Calculated properties

N₂ on Si(100)-(2×1) bearing a NH₂–H pair on every dimer in the same-side (non-alternating) arrangement along the row, undissociated, 0.85 molecules/nm²
functional: HSE06-D3//r2SCAN+rVV10
remark: not checked against measurements
adsorption energy E_ads (negative = exothermic): -0.13 eV

SiMe3(NMe2) adsorbed on α-quartz SiO2(0001) with 9.7 geminal silanols per nm², coverage 0.70 per nm², intact
functional: RPA@PBEsol//r2SCAN+rVV10
remark: not checked against measurements
adsorption energy E_ads (negative = exothermic): -0.55 eV

ZnEt2 adsorbed on bare monoclinic ZrO2(-111), undissociated, 0.75 molecules/nm²
functional: ωB97M-V//r2SCAN+rVV10
remark: not checked against measurements
adsorption energy E_ads (negative = exothermic): -1.62 eV

GaCl3 adsorbed on amorphous HfO2 with 6.7 OH per nm², coverage 0.84 per nm², intact
functional: rev-vdW-DF2//r2SCAN+rVV10
remark: not checked against measurements; one small patch, and a learned potential made the glass; counts from the monomer, though the vapour can be largely dimers; a bond of the surface opens
adsorption energy E_ads (negative = exothermic): -2.05 eV

Co(0001) with adsorbed PF₃
functional: r2SCAN+rVV10//rev-vdW-DF2
remark: the same calculation in rev-vdW-DF2 missed its lab check
E_ads (negative if bound): -1.77 eV
ΔEf (vs. HF(g), PH₃(g), H₂(g)): -3.17 eV

RuCl2(CO)3 adsorbed on Al-terminated RuAl(100)
functional: r2SCAN+rVV10//rev-vdW-DF2
remark: the same calculation in rev-vdW-DF2 missed its lab check; some starts fell apart, so it may be short-lived
E_ads (negative if bound): -4.58 eV
E_f [Ru(s)/CH₄(g)/H₂O(g)/HCl(g)/H₂(g) references]: 2.20 eV

SiPh(OMe)3 adsorbed on hydroxylated α-Al2O3(0001), with 15.3 bridging OH per nm², undissociated, 0.73 molecules/nm²
functional: RPBE-D3//r2SCAN+rVV10
remark: not checked against measurements
adsorption energy E_ads (negative = exothermic): -1.16 eV

Ni(111) with adsorbed CH₃C(CH₃)O
functional: RPBE//rev-vdW-DF2
remark: the same calculation in rev-vdW-DF2 missed its lab check
E_ads (negative if bound): 0.46 eV
ΔEf (vs. CH₄(g), H₂O(g), H₂(g)): 3.64 eV